## Pca2_1 HfO$_2$ with 12.5 cat.% Al filling consecutive cation layers one by one along the a axis and compensating V_O on 3.12% of O sites, cell and ions relaxed to zero stress, Hf$_{28}$Al$_4$O$_{62}$ cell, single-domain state, 1 along the long axis, 3 along P measured from the fluorite phase
r2SCAN+rVV10 results
remark: not checked against measurements
elastic constant C11: 285 GPa
elastic constant C22: 375 GPa
elastic constant C33: 370 GPa
elastic constant C23: 122 GPa
elastic constant C13: 78 GPa
elastic constant C12: 114 GPa

## La-doped wurtzite Al$_{0.67}$Sc$_{0.33}$N with La on 16.7% of cation sites, (0001) film, -2% epitaxial strain, one Al$_{24}$Sc$_{16}$La$_8$N$_{48}$ SQS supercell, single-domain state
r²SCAN results
remark: not checked against measurements
elastic constant C11: 213 GPa
elastic constant C12: 129 GPa
elastic constant C13: 117 GPa
elastic constant C33: 223 GPa
elastic constant C44: 60 GPa

## B and La co-doped wurtzite AlN (8.33% and 8.33% of cation sites, respectively), unstressed single-domain crystal, disorder represented by a single Al$_{40}$B$_4$La$_4$N$_{48}$ quasirandom cell
r²SCAN results
remark: not checked against measurements
elastic constant C11: 305 GPa
elastic constant C12: 118 GPa
elastic constant C13: 115 GPa
elastic constant C33: 322 GPa
elastic constant C44: 95 GPa

## Mg and Ti co-doped wurtzite AlN (8.33% and 8.33% of cation sites, respectively), (0001) film, +2% epitaxial strain, one Al$_{40}$Mg$_4$Ti$_4$N$_{48}$ SQS supercell, single-domain state
r²SCAN results
remark: not checked against measurements
elastic constant C11: 335 GPa
elastic constant C12: 115 GPa
elastic constant C13: 111 GPa
elastic constant C33: 254 GPa
elastic constant C44: 121 GPa